First-principles data

Calculations on CCO* → CO* + C* on W(110) with r²SCAN+rVV10//rev-vdW-DF2 (remark: not checked against measurements) yield a reaction energy for separately adsorbed reactants and products of -0.43 eV.
Calculations on silicon atoms randomly occupying nickel lattice sites in NiSi2 (Fm-3m) (5.8 per 100 lattice sites, or 17% of the Ni sites) with r²SCAN on PBEsol geometries (remark: a cell changed shape, which a film might not allow) yield a Fermi-level DOS per atom of 0.28 states/(eV atom).
Calculations on the dissociation step *Al(CH3)3 → *Al(CH3)2 + *CH3 on the (111) facet of Cu with r²SCAN+rVV10//rev-vdW-DF2 (remark: the same calculation in rev-vdW-DF2 missed its lab check; only an estimate, as no saddle converged) yield an activation barrier relative to the adsorbed reactant of 0.21 eV and a transition-state energy referenced to the vapour-phase reactant of -0.90 eV.
Calculations on the Sc_Hf–H_i pair in ordered Hf0.5Zr0.5O2 (Pc) (polar orthorhombic phase, Hf and Zr in alternate (001) planes, charge +1, C1 symmetry) with RPBE at r²SCAN's lattice yield a d(H–O) at the defect of 0.982 Å and a H...O separation between the hydrogen of the defect and the closest acceptor it points towards of 1.857 Å.
With r²SCAN-D4//ωB97X-D3(BJ), we obtain for gaseous IrCp(CO)(SMe2) (name: carbonyl(cyclopentadienyl)(dimethyl sulfide)iridium) (remark: not checked against measurements; the ion is at best metastable) a vertical electron detachment energy of the weakly bound anionic fragment complex of 1.98 eV.
With HSE06+rVV10 on r²SCAN+rVV10 geometries, we obtain for one Co adatom on unsupported graphene with one missing C atom, under 4% biaxial tension (remark: not checked against measurements; leaving the opening costs more) a penetration barrier through the sheet from the landing site of 1.75 eV.
With ωB97M-V//r²SCAN+rVV10 with a CCSD(T) cluster correction, we obtain for the etch step (*Si)SiH2(OH) + HF(g) + H2O(g) → *SiH + H2O(g) + SiH2F(OH)(g) (HF breaking the last Si-Si back bond, with H2O as the proton's relay) on Si(111) with one H on each top Si atom (1.15 nm² cell) (remark: not checked against measurements) a combined adsorption energy of the two reactant molecules before reaction (negative = exothermic) of -0.85 eV, an overall reaction energy, separated reactants to separated products of -1.29 eV, a reaction energy before product desorption, relative to the separated reactants of -1.70 eV and a combined desorption energy of the two gas-phase products of 0.41 eV.
With transition-state theory on rev-vdW-DF2//r²SCAN+rVV10, we obtain for the reaction Ru(EtCp)(dmpd) → Ru(dmpd)* + EtCp* (Ru(EtCp)(dmpd) = (2,4-dimethylpentadienyl)(ethylcyclopentadienyl)ruthenium) at a full inhibitor layer of ethanol (bound by EtOH → C2H5O* + ½ H2; 6.7 per nm²) on bare TiN(100) (1.78 nm² cell, gas at 10 Pa) (remark: not checked against measurements; a surface atom is drawn up, over an unknown barrier; from a constrained structure, not a true saddle; the final products' energy is unknown; with estimated vibrations) a common logarithm of the net per-site reaction rate in s⁻¹ at 150 °C, competition from other reactions ignored of -75.2, a common logarithm of the net per-site reaction rate in s⁻¹ at 250 °C, competition from other reactions ignored of -61.1 and a common logarithm of the net per-site reaction rate in s⁻¹ at 350 °C, competition from other reactions ignored of -51.4.
With ωB97M-V//ωB97X-D3(BJ), we obtain for the gas-phase dissociative electron attachment e⁻ + Si(CH2SiMe3)(OMe)3 → Si(CH2SiMe3)(OMe)2 + OCH3⁻ (remark: not checked against measurements) a minimum energy thermochemically required for the reaction at 0 K of 3.80 eV.
Calculations on H2 adsorbed on amorphous Al2O3 with 7.2 OH per nm², carrying the product of O-H* + Mo(NtBu)2(NMe2)2 → O-Mo(NtBu)2(NMe2)* + HNMe2 (2.22 nm² cell) with r²SCAN+rVV10 (remark: one patch of a glass that a learned potential made; the precursor's own reaction is doubtful; the slab has a lower form) yield a shortest distance from the molecule's H to the surface's O of 2.41 Å and a Bader net charge of the adsorbate of -0.01 e.
Calculations on an O vacancy with added F near the interface of amorphous Al2O3 on amorphous SiO2 (1.2 Å into the amorphous Al2O3 from interface 1) with HSE06 (remark: one site in one model; a nearby site is lower; a lower state of another sort isn't counted; includes a wider rearrangement of the stack; a lower structure may be missing; not checked against measurements) yield a fluorine binding energy with respect to interstitial F 5.1 Å into amorphous Al2O3 (positive = bound), Fermi level at the valence-band maximum of amorphous Al2O3 of -0.26 eV and a binding energy (positive if bound) relative to interstitial F 5.1 Å into the amorphous Al2O3, Fermi level at mid-gap of amorphous Al2O3 of 1.87 eV.
Calculations on the Cl_O defect in baddeleyite (ZrO2) (charge +2, spin 1/2, on the O site with 3 Zr at a mean 2.09 Å, about C1 symmetry, nucleus: Zr with 6 O at 2.02 to 2.33 Å and 1 Cl at 2.45 Å, 2.33 Å from the atom with the most spin) with DD-PBE0 on HSE06 geometries (remark: this charge is never the stable one; the sign means little, as η is near 1) yield a quadrupolar coupling constant of ⁹¹Zr of 29.0 MHz.
With HSE06, we obtain for N on C's site next to P on C's site in 4H-SiC (P63mc) (4H polytype, charge +1, spin 1/2, on the hexagonal site of C and the hexagonal site of C, about C1 symmetry, nucleus: Si with 2 C at 1.85 Å, 1 N at 1.88 Å and 1 P at 2.20 Å, with the most spin) (remark: sensitive to the k-mesh) a local spin population from Voronoi analysis of 0.231 electrons, a local s-channel spin population (PAW-sphere projection) of 0.011 electrons, a local p-channel spin population (PAW-sphere projection) of 0.066 electrons and an integrated d spin density inside the atomic PAW sphere of 0.024 electrons.
With transition-state theory on RPBE//r²SCAN+rVV10, we obtain for the reaction O-H* + HfI4 → O-HfI3* + HI (first ligand exchange) on hydroxylated monoclinic HfO2(-111) with 2.3 terminal and 2.3 bridging OH/nm² (1.31 nm² cell) (remark: r2SCAN+rVV10 missed its lab check on barriers; a higher saddle may lie on the way; a lower path may exist; other bonds change too; the products lie above the transition state) a log k (base 10, s⁻¹) referenced to the adsorbed state, T = 100 °C of 8.0.
With r²SCAN, we obtain for the (112)[1-10] symmetric tilt grain boundary in C11b MoSi2 (remark: not checked against measurements) a grain boundary energy of 1.623 J/m2 and an area-normalized excess volume of 0.39 Å.
Calculations on the etch step H(g) → H (on its neighbour Si), with the surface's Ge-Si parted (the first reaction of H• near the Ge-Si back bond of (*Si)2(*SiH)GeH) on Si0.5Ge0.5(100)-(2×1), with one H on each dimer atom (at a site where one Si atom starts bonded to Si at 2.35, Ge at 2.38, Ge at 2.40, Ge at 2.41 Å, 1.22 nm² cell) with HSE06-D3(BJ)//r²SCAN+rVV10 (remark: not checked against measurements; one random arrangement of the alloy) yield a reaction energy from the separated reactants to the product of -1.07 eV.
Calculations on one Au atom on free-standing pristine monolayer 1T-HfSe2 (at the transition state for passing through) with r²SCAN+rVV10 (remark: the spin state depends on the k-mesh) yield a Hirshfeld-partitioned spin magnetization on Au of 0.01 μ_B and a total magnetic moment of 1 μ_B.
Calculations on the product complex of the gas-phase protolysis Ir(MeCp)(chd) + HI → Ir(chd)I + MeCpH (singlet; MeCpH: 1-methylcyclopentadiene, chd: 1,3-cyclohexadiene) with PBE0-D3(BJ)//ωB97X-D3(BJ) (remark: not checked against measurements) yield an enthalpy relative to the separated reactants at 298 K of -65.4 kJ/mol.
With PBE0-D3(BJ)//ωB97X-D3(BJ), we obtain for the gas-phase dissociative ionization e⁻ + GeF4(NCMe) → GeF3(NCMe)⁺ + F + 2 e⁻ (NCMe: acetonitrile) (remark: not checked against measurements) a minimum energy thermochemically required for the reaction at 0 K of 11.82 eV.
With r²SCAN+rVV10, we obtain for the reaction NH2* + OctSH → C8H17S* + NH3 (OctSH = 1-octanethiol) on amorphous Si3N4 with 4.3 NH2 and 4.3 NH per nm² (2.33 nm² cell) (remark: this method missed its lab check on barriers; its edge-sharing tetrahedra may be unusually reactive; one patch of a glass that a learned potential made; the slab has a lower form) an activation energy from the adsorbed state of 1.09 eV and a transition-state energy relative to the separated reactants of 0.06 eV.
With HSE06 on r²SCAN geometries, we obtain for an O atom (bonded to 2 Ga and 1 Zn; 3.28 Å from the defect) at an O vacancy (charge +2; the missing O was bonded to 2 Ga and 1 Zn; nearest metals Zn at 2.7 Å, Ga at 2.7 Å, Ga at 3.1 Å, Zn at 3.7 Å and Ga at 3.8 Å) in amorphous Ga-Zn oxide (Ga:Zn = 1:1) (remark: such values missed their lab check; a learned potential made the glass) a ¹⁷O quadrupole coupling C_Q (eQV_zz/h) of 5.93 MHz.
Calculations on an O atom (bonded to 3 Pt of the surface) of the adsorbed product of the step MoO2Cl2 → MoOCl2* + O* on pristine Pt(111) (coverage 0.94 per nm²) with r²SCAN ΔSCF on r²SCAN+rVV10 geometries (remark: its lab check passed, but had no case like this; the program warned about the relaxation's electronic state; the product may have lower forms) yield an EB(O 1s) (EF = 0, calibrated to one experimental line) of 529.88 eV.
Calculations on a single I dopant replacing a host atom 1.9 Å under the Pd(100) surface with rev-vdW-DF2 yield an I height above the topmost atoms of the clean surface of -1.39 Å, an off-center displacement of I of 0.55 Å, an I–Pd nearest-neighbour distance of 2.64 Å, an atoms-in-molecules (AIM) charge of iodine of 0.45 e and a maximum host-atom displacement Δr_max of 0.25 Å.
With LAK on r²SCAN geometries, we obtain for an O atom (bonded to 4 Ga; 2.65 Å from the defect) at interstitial H (charge -1; as H on metal; nearest metals Ga at 1.6 Å, Ga at 2.0 Å, Ga at 2.7 Å, Ga at 2.8 Å and Ga at 3.2 Å) in Ga2O3 in the amorphous phase (remark: such values missed their lab check; a learned potential made the glass; usually not the lowest form at this charge; the sign means little, as η is near 1) a ¹⁷O quadrupole coupling C_Q (eQV_zz/h) of -2.74 MHz.
Calculations on the aqueous cleavage of the Si-Si bond of SiH3-SiH3 (a cluster model of silicon) by water (helped by NH3) (3 further explicit waters, etchant at 1 mol/L, associative path) with r²SCAN-D4/SMD//B3LYP-D4 (remark: this method missed its lab check) yield a free energy of activation ΔG_act (25 °C, max. rise from reactants or any prior minimum) of 83.0 kJ/mol and a log10(k_Eyring/s⁻¹) per bond at 25 °C with 1 mol/L etchant of -1.7.
With HSE06 on r²SCAN geometries, we obtain for the (111) coherent twin boundary in ZnS (F-43m) (a rotation twin, under 2% compressive biaxial strain in the plane) a change in electron potential energy across the fault in the direction of the cation face of 0.005 eV.
With r²SCAN, we obtain for an O atom (bonded to 4 In; 3.99 Å from the defect) at an O vacancy (charge 0; the missing O was bonded to 3 In; nearest metals In at 1.5 Å, In at 1.8 Å, In at 3.0 Å, In at 3.6 Å and In at 3.7 Å) in In2O3 in the amorphous phase (remark: not checked against measurements; a learned potential made the glass; with the core hole its sign may differ) an O 1s binding energy shift without final-state effects, relative to the O average in the defect-free film of 0.10 eV and an O 1s BE shift (initial state only, same atom, defective minus pristine) of -0.18 eV.
With DD-PBE0 on r²SCAN geometries, we obtain for Mg interstitial in a-MgAl2O4 (charge 0, mean over cells' lowest sites) (remark: not checked against measurements; a learned potential made the glass) an incorporation energy relative to an isolated Mg atom of -0.32 eV.
With PBE0-D3(BJ)//ωB97X-D3(BJ), we obtain for the reactant-side complex (gas-phase protolysis, WO2Cl2 + N2H4 → WO2(NH2NH)Cl + HCl) (singlet) (remark: not checked against measurements) an enthalpy relative to the separated reactants at 298 K of -97.4 kJ/mol.
Calculations on the gas-phase reaction SiF4(py) → SiF4 + pyridine (py: pyridine) with a collision-limit estimate on CCSD(T)//PBE0-D3(BJ) (remark: not checked against measurements; at the collision or kT/h limit) yield an upper bound on log10(k∞/s⁻¹) at 200 °C of 13.0.
Calculations on titanium–silicon divacancy in TiSi2 (Fddd) (with a the shortest axis and c the longest) with PBEsol + transition-state theory with r²SCAN vibrations (remark: the same calculation in r2SCAN missed its lab check on diffusion in compounds; a lower path may exist) yield a base-10 logarithm of the a-axis defect diffusivity in cm²/s at 300 °C of -15.4.
With ωB97M-V//ωB97X-D3(BJ), we obtain for the gas-phase dissociation CoCl2(tmeda) → CoCl2 + tmeda (tmeda: tetramethylethylenediamine) (remark: not checked against measurements) a bond dissociation energy at 0 K of 2.27 eV.